Computed values

Crystal; Symmetry; Case; Theory; Remark; Result; measured
Sr2CoAl8; P4/mmm; -; r²SCAN, from the Fermi surface; -; mean plasma frequency 4.05 eV; -
anti-Ruddlesden-Popper Ca₄OSb₂; -; -; r2SCAN meta-GGA; -; bulk modulus 54 GPa; -
L21 Ag₂InTm; -; -; r²SCAN, for the best-conducting or the mean polarisation; above a zero of ε1 at 0.96 eV that is too damped to count; energy of the lowest plasmon for the best-conducting or the mean polarisation 11.98 eV; -
Ni₂SnY₂; Immm, No. 71; (011) facet, spin-restricted; DFT (PBEsol); -; work function 3.05 eV; -
Fe₅Ni; P3̄m1, No. 164; -; r2SCAN meta-GGA; -; volume 11.6 Å³ per atom; -
CsRbSnS3; C2/m; -; ensemble Monte Carlo (on r²SCAN's valleys corrected by HSE06); -; "fall of the electrons' velocity between the field of its maximum and twice that field 9 %; maximum drift velocity of electrons 0.556 10⁷ cm/s; field at which electrons reach 90% of their maximum velocity 180 kV/cm; electron mobility along the field by Monte Carlo 39 cm²/(V s); mean energy of electrons at 100 kV/cm 0.060 eV; mean velocity of electrons over their first 50 nm at 100 kV/cm 0.34 10⁷ cm/s"; -
cristobalite-type AsBO₄; -; -; r²SCAN+rVV10; -; "density 3.72 g/cm³; cohesive energy 5.28 eV/atom"; density = 3.64 g/cm³ (tetragonal, 298 K)
ScZr2N3; Immm; spin-orbit: if heavy; linear response in r²SCAN; -; electron-phonon coupling λ 0.53; -
CrF₆Ga; R3̄, No. 148; -; r²SCAN+U; -; volume 11.6 Å³ per atom; -
Ge₂MgMnO₆; C2/c, No. 15; temperature: 300, mass of: Mn, mass: 24.3; Boltzmann equation in the hybrid HSE06, with Mn's mass set to 24.3; -; "mean width of the phonons, as a share of their frequency, at 300 K by the Boltzmann equation in HSE06, with one element's mass changed 1.63 %; share of the lattice thermal conductivity that is tunnelling between modes at 300 K by the Boltzmann equation in HSE06, with one element's mass changed 7.46 %; share of the heat-carrying phonons' scattering that is by four-phonon collisions at 300 K by the Boltzmann equation in HSE06, with one element's mass changed 5.3 %; free path beyond which half of the heat is carried at 300 K by the Boltzmann equation in HSE06, with one element's mass changed 40.7 nm"; -
GeO₅SnSr; C2/c, No. 15; -; r2SCAN meta-GGA; -; magnetic moment 0.00 μB per atom; -
Ir₃Ti₄W; Im3̄m, No. 229; (321) facet; r2SCAN meta-GGA; -; surface energy 2.61 J/m²; -
BaCdO2; Pnma; -; r²SCAN+rVV10; -; "density 7.01 g/cm³; energy above competing phases -21 meV/atom; cohesive energy 4.41 eV/atom"; -
BrO₄Pr₃; Cmcm, No. 63; -; r2SCAN meta-GGA; -; volume 20.2 Å³ per atom; -
In4Sb3As; P-43m; -; r²SCAN with spin-orbit coupling; -; inversion energy by r2SCAN (negative if inverted) -0.22 eV; -
Ni4Zn3Si; P4/mmm; -; r2SCAN meta-GGA; -; "resistivity at 300 K of a square wire 8 nm wide in r2SCAN, with any correction for spin-orbit coupling 22.2 μΩ cm; Drude lifetime of the electrons at 300 K 19.4 fs; phonon-limited resistivity at 77 K by Ziman's formula in r2SCAN, with any correction for spin-orbit coupling 1.21 μΩ cm; plasma energy in r2SCAN 5.48 eV; rise of the phonon-limited resistivity with temperature at 300 K in r2SCAN, with any correction for spin-orbit coupling 0.370 % per K; ratio of the highest to the lowest resistivity by direction in r2SCAN, with any correction for spin-orbit coupling 1.31"; -
InSiTe₃; P3̄1m, No. 162; (0001) facet; r²SCAN+rVV10; -; surface energy 0.14 J/m²; -
InSbTe₃; R3m, No. 160; -; r²SCAN+rVV10; -; "density-of-states mass of the electrons 0.79 mₑ; density-of-states mass of the holes 1.28 mₑ; electrons' least distance to the next band, among the states near their edge 1.75 eV; electron mass in the lightest direction 0.19 mₑ; electron mass in the heaviest direction 0.22 mₑ; distance from the electrons' edge to the other spin's 0.00 eV"; -
LaY3Sc4O12; Pm; (121) surface; r2SCAN meta-GGA; -; surface energy 1.37 J/m²; -
NaLuO2; R-3m; gap: own, wavelength: 589, thickness: 500; r²SCAN with independent particles and r²SCANh's gap, at 589 nm; -; "refractive index at 589 nm, if that lies below the direct gap 1.87; birefringence at 589 nm, if that lies below the direct gap 0.098"; -
γ-Ca₂O₄Si; -; -; r2SCAN meta-GGA; -; "lattice thermal conductivity along b at 300 K by the Boltzmann equation in r2SCAN 8.11 W/(m K); lattice thermal conductivity along c at 300 K by the Boltzmann equation in r2SCAN 8.93 W/(m K); free path beyond which half of the heat is carried at 300 K by the Boltzmann equation in r2SCAN 30.8 nm; mean lattice thermal conductivity with one isotope of each element at 300 K by the Boltzmann equation in r2SCAN 7.55 W/(m K); share of the heat-carrying phonons' scattering that is by four-phonon collisions at 300 K by the Boltzmann equation in r2SCAN 4.2 %; lattice thermal conductivity in its best direction at 300 K by the Boltzmann equation in r2SCAN 8.93 W/(m K)"; -
FeMnSi₂; Fm3̄m, No. 225; -; r2SCAN meta-GGA; -; "largest atomic moment 0.30 μB; magnetisation 0.14 T; size of the spin polarisation at Fermi level 50 %; lead of parallel spins over the best other order 4 meV per magnetic atom"; -
diopside-type CaGe₂MgO₆; -; -; r2SCAN meta-GGA; -; "lattice thermal conductivity along a at 300 K by the Boltzmann equation in r2SCAN 5.30 W/(m K); lattice thermal conductivity along b at 300 K by the Boltzmann equation in r2SCAN 4.40 W/(m K); lattice thermal conductivity along c at 300 K by the Boltzmann equation in r2SCAN 7.18 W/(m K); free path beyond which half of the heat is carried at 300 K by the Boltzmann equation in r2SCAN 26.1 nm; mean lattice thermal conductivity with one isotope of each element at 300 K by the Boltzmann equation in r2SCAN 5.76 W/(m K); share of the heat-carrying phonons' scattering that is by four-phonon collisions at 300 K by the Boltzmann equation in r2SCAN 7.4 %"; -
Ga2GeS; I-42d; -; Boltzmann equation in r²SCAN+rVV10; -; "share of the lattice thermal conductivity that is tunnelling between modes at 300 K by the Boltzmann equation in r2SCAN 2.00 %; ratio of the best direction's lattice thermal conductivity to the worst's at 300 K by the Boltzmann equation in r2SCAN 1.01; lattice thermal conductivity in its worst direction at 300 K by the Boltzmann equation in r2SCAN 10.68 W/(m K); mean width of the phonons, as a share of their frequency, at 300 K by the Boltzmann equation in r2SCAN 1.50 %; mean lattice thermal conductivity at 300 K by the Boltzmann equation in r2SCAN 10.77 W/(m K)"; -
As₂O₆S; P2₁2₁2, No. 18; -; r²SCAN+D4; -; "density 3.63 g/cm³; energy above competing phases -28 meV/atom"; -
FeAl2Se4; P-3m1; -; r²SCAN+rVV10; the magnetic order is undecided; "largest atomic moment 3.41 μB; magnetisation 0.00 T"; -
HfO₄Sn₂; P4₂/mbc, No. 135; (110) facet; r²SCAN+rVV10; -; surface energy 0.48 J/m²; -
As₂O₇Zn₂; C2/c, No. 15; -; r2SCAN meta-GGA; -; lattice thermal conductivity in its best direction at 300 K by the Boltzmann equation in r2SCAN 3.05 W/(m K); -
Gd₂O₅Te₂Ti₂; I4/mmm, No. 139; -; HSE06 hybrid DFT; -; calculated band gap 0.06 eV; -
ordered Sc₁.₅Al₀.₅N; Cmcm, No. 63; -; HSE06 hybrid DFT; -; calculated band gap 0.00 eV; -
Au₇Cs₄Sn₂; R3̄m, No. 166; -; r2SCAN meta-GGA; -; "ratio of the second-greatest to the greatest of the three principal plasma energies 0.65; share of sunlight that a flat surface absorbs 61 %; transmittance of daylight through a film 10 nm thick 41 %; plasmonic quality −ε1/ε2 at 633 nm 0.00; reflectance at 633 nm 29 %; contrast of the reflectance between polarisations at 633 nm 8 points"; -
AlCuTe₄Zn₂; I4̄, No. 82; -; r2SCAN meta-GGA; -; volume 27.9 Å³ per atom; -